Computed values

* orthorhombic Zn3NiCa6 [Immm, orthorhombic]: r²SCAN formation energy -0.14 eV per atom
* ZrNbBe2B2 [P63/mmc]: r²SCAN density 5.71 g/cm³, cohesive energy 6.03 eV/atom, states at Fermi level 0.25 per eV per atom